Calculated properties

amorphous In-Ga-Zn oxide (In:Ga:Zn = 1:1:2), Zn atom (with a share of the trapped electrons; neighbours O at 1.97 and 2.09 Å; nearest metal Ga at 2.42 Å; 1.5 Å from the defect) at an O vacancy with one H 3.4 Å away (charge -1; as H on metal; the missing O was bonded to 1 Ga and 3 Zn; the metals nearest to the vacant site are Zn at 1.5 Å, Ga at 1.6 Å, Zn at 2.8 Å, Zn at 3.3 Å and Zn at 3.4 Å) | HSE06 ΔSCF on r2SCAN geometries (remark: not checked against measurements; a learned potential made the glass; metals trap two of the electrons, and in HSE06 such forms are almost never as stable as charge +1; without the cell's charged background, about 0.2 eV higher per unit of positive charge) | Zn 2p chemical shift in binding energy, referenced to the average of all Zn sites in the defect-free film 0.62 eV
A-type lanthanum(III) oxide, zinc substitutional on lanthanum, charge +1, spin 1, about Cs symmetry, nucleus: La with 7 O at 2.34 to 2.80 Å, 2.76 Å from the atom with the most spin, mean of 2 alike | PBEsol on HSE06 geometries (remark: a lower, rearranged state exists) | Voronoi spin population of the atom -0.005 electrons
reaction Ni(CH3N(CH3)CH2CHN(CH3)CH3)Cl2* → NiCl2* + CH3N(CH3)CH2CHN(CH3)CH3* on Ni-terminated δ-Ni2Si(100) (axes b < a < c) | harmonic transition-state theory on optB88-vdW//rev-vdW-DF2 (remark: the same calculation in rev-vdW-DF2 missed its lab check on barriers) | log₁₀ of the forward rate constant k_f (s⁻¹) at 200 °C 12.4 | log₁₀ of the forward rate constant k_f (s⁻¹) at 300 °C 12.4 | log₁₀ of the forward rate constant k_f (s⁻¹) at 400 °C 12.5 | log10(k_rev/s⁻¹) at 300 °C, per site at unit coverages 9.2
single rhenium atom on the (110) face of rhodium | RPBE (remark: the same calculation in r2SCAN+rVV10 missed its lab check on barriers; the adatom is metastable, as it's lower once it enters or rearranges the surface; it may sink or react before it hops) | lowest-barrier direction's hop activation energy 0.481 eV | hopping diffusion barrier along the second easiest direction 2.007 eV | barrier for replacement of a surface-layer atom by the adatom (exchange process) 0.449 eV
hydroxylated wurtzite ZnO(0001), with 5.6 bridging OH per nm², Ga atom (in C4H12GaN2; bonded to 2 N, and to 2 O of the surface) of the adsorbed product of the step O-H* + Ga(NMe2)3 → O-Ga(NMe2)2* + HNMe2, coverage 0.92 per nm² | r2SCAN ΔSCF on r2SCAN+rVV10 geometries (remark: its lab check passed, but had no case like this; the slab has an unscreened polarization field; the slab's own field lowers the top's lines by roughly 0.2 eV against the substrate's; its calibration, in a metal, may not carry over; the product may have lower forms) | Ga 2p3/2 binding energy (referenced to the vacuum level of the adsorbate-free surface, calibrated to one measured line) 1119.63 eV
freestanding SnO2 thin film with (001) surfaces and 2 cation layers derived from the orthorhombic α-PbO2-type structure (Pbcn), indices based on a 4.7 × 5.7 × 5.2 Å unit cell, bare surfaces | HSE06 on r2SCAN+rVV10 geometries (remark: not checked against measurements; the film left that phase as it relaxed, and what it became depends on the search; the k-mesh can miss a band edge) | ionisation energy (mean of both faces) 8.46 eV | electron affinity χ (two-surface average) 5.97 eV | calculated band-gap energy (counting any surface states) 2.50 eV
amorphous InGaZnO_x (In/Ga/Zn molar ratio 2/1/1), In atom (bonded to 6 O; 2.88 Å from the defect) at interstitial H (charge +1; as a hydroxyl; nearest metals In at 2.5 Å, In at 2.5 Å, Ga at 2.5 Å, Ga at 2.5 Å and In at 2.9 Å) | r²SCAN (remark: not checked against measurements; a learned potential made the glass; without the cell's charged background, about 0.2 eV higher per unit of positive charge; with the core hole its sign may differ) | initial-state In 1s core-level shift (CLS) from the mean In binding energy in the defect-free film 0.37 eV | initial-state indium 1s core-electron binding energy minus that of the same atom without the defect 0.12 eV
first transition state in the aqueous oxidation of the Si-Si bond of SiH3-SiH3 (a cluster model of silicon) by H2O2, 4 further explicit waters, etchant at 1 mol/L, multistep oxidation; at this point: Si-O forms and 2 H transfers | B3LYP-D4/C-PCM | Si–Si distance to the leaving group 2.354 angstrom | imaginary frequency magnitude 658 cm^-1
amorphous Ga-Zn mixed oxide with a molar Ga-to-Zn ratio of 1:1, O atom (bonded to 2 Ga and 1 Zn; 3.11 Å from the defect) at an O vacancy (charge 0; the missing O was bonded to 1 Ga and 2 Zn; nearest metals Ga at 1.5 Å, Zn at 1.8 Å, Zn at 2.1 Å, Ga at 2.8 Å and Ga at 3.3 Å) | LAK on r2SCAN geometries (remark: such values missed their lab check; a learned potential made the glass) | ¹⁷O quadrupole coupling C_Q (eQV_zz/h) 4.69 MHz
two-step thermal ALD of Cu on Cu(111), with a [CuI]3 dose followed by a H2O dose, doses: 10 Pa for 2 s then 100 Pa for 10 s, with 5 s purges | a mean-field microkinetic model on RPBE//rev-vdW-DF2 (worse than guessing on published processes) (remark: this model missed its lab check; growth may be false or begin too cold, as the functionals may put it too far downhill; unlimited, CVD-like growth from an endless supply of gas) | net number of Cu atoms deposited per unit area per cycle at 300 °C 0.20 atoms/nm² | net number of Cu atoms deposited per unit area per cycle at 400 °C 8.1 atoms/nm²
YAG (yttrium aluminum garnet) (Ia-3d), bromine substitutional on oxygen, atoms exchanged with reservoirs of the pure elements | rev-vdW-DF2 with HSE06 band edges (remark: not checked against measurements) | formation energy for E_F in the middle of the band gap 5.88 eV | most stable charge state with the Fermi level at midgap 1 e
gas-phase ligand exchange Ni(acac)2 + SiH3N(CH3)2 → Ni(N(CH3)2)(acac) + SiH3OC(CH3)(CHC(CH3)(O)), acac: acetylacetonate | transition-state theory with Eckart tunneling on ωB97M-V//ωB97X-D3(BJ) (remark: not checked against measurements; a ground state's spin is unsure; a far lower saddle may exist) | log10(k_∞/cm³ molecule⁻¹ s⁻¹) at 100 °C -26.3 | log10(k_∞/cm³ molecule⁻¹ s⁻¹) at 200 °C -22.8 | log10(k_∞/cm³ molecule⁻¹ s⁻¹) at 300 °C -21.5 | log10(k_∞/cm³ molecule⁻¹ s⁻¹) at 400 °C -20.8
Y- and H-doped o-ZrO2 (Pca2₁), Y on 6.25% of cation sites and H on 3.12% of anion sites, zero external stress, random alloy modelled by one Zr30Y2O62H2 SQS | PBEsol | average clamped static dielectric constant 25.9 | static dielectric constant for E ∥ a (long axis), clamped cell 22.0 | strain-clamped static dielectric constant ε_bb 27.8 | static k value along the polar c axis at fixed strain 28.0
hydroxylated α-Al2O3(0001), with 15.3 bridging OH per nm², reaction (O)2Al(OiPr)* + H2O → (O)2Al(OH)* + iPrOH (co-reactant's ligand exchange; following O-H* + AlMe2(OiPr) → O-AlMe(OiPr)* + CH4 and then O-H* + O-AlMe(OiPr)* → (O)2Al(OiPr)* + CH4; the grafted Al is bonded to two O and one OH of the surface), 1.37 nm² cell | r2SCAN+rVV10 | ZPE(TS) − ZPE(adsorbed state) -0.10 eV | ZPE contribution to the saddle-point energy relative to the separated reactants 0.02 eV | ΔE_ZPE of adsorption, prior to reaction 0.12 eV | zero-point vibrational contribution to the energy of reaction, from isolated reactants to isolated products 0.04 eV
iridium dioxide (IrO2) (P42/mnm), migration of the helium interstitial, along the fastest direction [001], He pressure of 1 bar, assuming a dilute solution and no compound formation | RPBE + harmonic transition-state theory on rescaled r2SCAN geometries and vibrations (remark: not checked against measurements; rough, as the barrier is comparable to kT) | log10 P (permeability in atoms/m/s, T = 100 °C) -16.1 | log10 P (permeability in atoms/m/s, T = 400 °C) -1.9 | log10 P (permeability in atoms/m/s, T = 800 °C) 4.7
polar orthorhombic (Pca21) HfO2 with In on 6.25% of the cation sites and compensating vacancies on 1.56% of the O sites, (111) epitaxial film, biaxial strain of 0%, alloy modelled by one Hf30In2O63 SQS, spatially uniform switching via a tetragonal structure | r2SCAN+rVV10 (remark: this method missed its lab check; real films switch at far lower fields) | intrinsic E_c from the steepest slope of the path (forward) 16.0 MV/cm | intrinsic coercive field for backward switching, from the steepest slope of the energy path 16.6 MV/cm